Calculated properties

At the r2SCAN+rVV10 level, ordered LaBiTe$_{0.5}$Se$_{0.5}$ (P4mm, no. 99) shows a mean energy of the filled selenium 4p states measured from the Fermi level of -2.46 eV.
At the r2SCAN+rVV10 level, Cl$_{6}$Cs$_{2}$KLu (Fm-3m, no. 225) shows a formation energy from the elements of -2.52 eV per atom.
At the r2SCAN level, Au$_{4}$Ba$_{3}$In$_{4}$ (I-43m, no. 217) shows an abs(C$_{Q}$) for In of 1.85 MHz and a highest NQR transition frequency for In of 0.308 MHz.
At the r2SCAN level, WC-type zirconium monotelluride (remark: metallic, and in good metals electrons carry most of the heat) shows a ratio of bulk modulus to shear modulus of 1.70, a longitudinal acoustic velocity of 4.88 km/s, a sound velocity v$_{T}$ (shear mode) of 2.80 km/s, an average sound velocity of 3.11 km/s, a θ$_{Debye}$ of 320 K and a lower limit of lattice thermal conductivity of 0.70 W m⁻¹ K⁻¹.
At the r2SCAN level, Cs2C2O4 (P21/c) shows a bulk modulus B$_{0}$ of 24 GPa.
At the r2SCAN level, Ga$_{4}$LaNiRu$_{2}$ (R-3m, no. 166) shows a La 5d PDOS at E$_{F}$ (states/eV/La atom) of 0.79, a La 4f PDOS at E$_{F}$ (states/eV/La atom) of 0.11, a Ni 3d PDOS at E$_{F}$ (states/eV/Ni atom) of 0.47, a Ru 4d PDOS at E$_{F}$ (states/eV/Ru atom) of 0.87, a Ga 4s PDOS at E$_{F}$ (states/eV/Ga atom) of 0.024 and a Ga 4p PDOS at E$_{F}$ (states/eV/Ga atom) of 0.26.
According to r2SCAN+U, AgLa$_{7}$Mn$_{8}$O$_{24}$ (Pm-3m, no. 221) has a log-log slope of magnetic moment versus volume of 0.33 and a K of 189 GPa.
At the r2SCAN level, CuNi$_{5}$Ti$_{2}$ (I4/mmm, no. 139) shows a number of electrons in occupied 3d states per Ti atom of 2.9, a mean energy of the filled titanium 3d states measured from the Fermi level of -3.35 eV, a number of electrons in occupied 3d states per Ni atom of 8.8, a mean energy of the filled nickel 3d states measured from the Fermi level of -2.84 eV, a number of electrons in occupied 3d states per Cu atom of 9.7 and a mean energy of the filled copper 3d states measured from the Fermi level of -4.24 eV.
At the r2SCAN+U+rVV10 level, ordered MnBr$_{0.5}$Cl$_{1.5}$ (C2/m, no. 12) shows an electron effective mass along the b axis of 1.2 m₀ and an electron mass parallel to the c-axis of 1.4 m₀.
At the r2SCAN level, IrMnVZn (F-43m, no. 216) shows a minimum Mn–Zn interatomic distance of 2.61 angstrom, a minimum V–Ir interatomic distance of 2.61 angstrom and a minimum V–Mn interatomic distance of 2.61 angstrom.
At the r2SCAN level, Ag$_{5}$Eu (P6/mmm, no. 191) shows a J$_{s}$ of 0.67 T and a degree of spin polarisation at the Fermi energy of 32 %.
According to r2SCAN, CuMnS2 (P-4m2) has a L* of 44, an a* (CIELAB colour) of -8, a color parameter b* of -22 and a C* (CIELAB color) of 24.
At the r2SCAN level, Ho$_{2}$O$_{2}$(SO$_{4}$) (holmium oxysulfate) (C2/c, no. 15) shows an electron effective mass of 1.10 m₀.
At the r2SCAN+rVV10 level, LuSe2Br2 (P-1) shows a first-neighbor distance r(Se–Se) of 2.27 angstrom and a minimum Lu–Br interatomic distance of 2.72 angstrom.
At the r2SCAN level, Pt$_{2}$Sr (Fd-3m, no. 227) shows an ε$_{1}$ at 633 nm of -9.4 and an optical dielectric constant (imaginary part, 633 nm) of 19.
At the r2SCAN level, BaSrSn3 (Cmcm) shows a first-neighbor distance r(Sn–Sn) of 2.86 angstrom, a minimum Sr–Sn interatomic distance of 3.45 angstrom and a minimum Ba–Sn interatomic distance of 3.74 angstrom.
At the r2SCAN level, AlFe$_{8}$Hf$_{3}$ (R3m, no. 160) shows a first-neighbor distance r(Fe–Fe) of 2.43 angstrom, a minimum Hf–Fe interatomic distance of 2.82 angstrom and a minimum Fe–Al interatomic distance of 2.83 angstrom.
According to r2SCAN+rVV10, Sb$_{4}$SeTe$_{2}$ (R-3m, no. 166) has an interband ε$_{2}$ at 3 eV of 22 and an interband ε$_{2}$ at 5 eV of 3.6.
At the r2SCAN+rVV10 level, FrGdPo$_{2}$ (R-3m, no. 166) shows an electron effective mass of 0.59 m₀.
According to r2SCAN, GeRh$_{5}$Ta$_{2}$ (Pbam, no. 55) has a Ta 5d PDOS at E$_{F}$ (states/eV/Ta atom) of 0.91, a Rh 4d PDOS at E$_{F}$ (states/eV/Rh atom) of 0.50, a Ge 4s PDOS at E$_{F}$ (states/eV/Ge atom) of 0.079 and a Ge 4p PDOS at E$_{F}$ (states/eV/Ge atom) of 0.26.
At the r2SCAN+rVV10 level, In$_{2}$Rb$_{3}$Sb$_{3}$ (Cmcm, no. 63) shows a minimum In–Sb interatomic distance of 2.92 angstrom and a minimum Rb–Sb interatomic distance of 3.39 angstrom.
At the r2SCAN level, La8CoRhIr2 (P2/m) shows a number of electrons in occupied 5d states per La atom of 2.1, a mean energy of the filled lanthanum 5d states measured from the Fermi level of -1.93 eV, a number of electrons in occupied 4f states per La atom of 0.2, a mean energy of the filled lanthanum 4f states measured from the Fermi level of -2.08 eV, a number of electrons in occupied 3d states per Co atom of 8.0 and a mean energy of the filled cobalt 3d states measured from the Fermi level of -1.67 eV.
According to r2SCAN+rVV10, OsHBrCl6 (P1) has an electron effective mass of 3.80 m₀.
According to r2SCAN+rVV10, ordered Ba$_{0.75}$Sr$_{0.25}$Br$_{2}$ (I4/mmm, no. 139) has an effective mass of electrons in the (001) plane of 0.68 m₀ and an electron mass parallel to the c-axis of 0.77 m₀.
According to r2SCAN+U, MnO$_{6}$PtSr$_{2}$ (I4/m, no. 87) has an electronic density of states at the Fermi level N(E$_{F}$) of 0.29 per eV per atom.
At the r2SCAN+rVV10 level, Cl$_{2}$F$_{6}$Re (Pc, no. 7) shows a number of electrons in occupied 5d states per Re atom of 3.7, an occupied Re 5d band center relative to the valence band maximum of -6.89 eV, a number of electrons in occupied 3p states per Cl atom of 4.8, an occupied Cl 3p band center relative to the valence band maximum of -2.61 eV, a number of electrons in occupied 2p states per F atom of 5.4 and an occupied F 2p band center relative to the valence band maximum of -5.29 eV.
According to r2SCAN, Ag$_{4}$Au$_{4}$Pd (I4/mmm, no. 139) has a R(450 nm) of 51 %, a R(550 nm) of 64 %, a R(633 nm) of 73 % and a R(650 nm) of 75 %.
According to r2SCAN, ZrPdGa (P-6m2) has an interband ε$_{2}$ at 3 eV of 15 and an interband ε$_{2}$ at 5 eV of 12.
According to r2SCAN+U+rVV10 shifted to the HSE06 gap, MgV6O5F19 (P1) has a long-wavelength refractive index of 1.81, a high-frequency dielectric constant ε$_{∞}$ of 3.29, an index of refraction at 589 nm of 1.87, a long-wavelength Δn of 0.089, an optical anisotropy Δn (589 nm) of 0.123 and an Abbe value of 17.
At the r2SCAN level, AuPd$_{6}$Zn (C2/m, no. 12) shows an interband ε$_{2}$ at 0.5 eV of 85, an interband ε$_{2}$ at 0.75 eV of 61, an interband ε$_{2}$ at 1 eV of 43, an interband ε$_{2}$ at 1.25 eV of 38, an interband ε$_{2}$ at 1.5 eV of 30 and an interband ε$_{2}$ at 2 eV of 19.
According to r2SCAN+rVV10, Fr5I4Cl (Immm) has a number of electrons in occupied 5p states per I atom of 5.7, an occupied I 5p band center relative to the valence band maximum of -0.35 eV, a number of electrons in occupied 3p states per Cl atom of 5.8 and an occupied Cl 3p band center relative to the valence band maximum of -1.03 eV.
According to r2SCAN, VB (vanadium monoboride) (Pnma, no. 62) has a first-neighbor distance r(B–B) of 1.79 angstrom and a minimum V–B interatomic distance of 2.22 angstrom.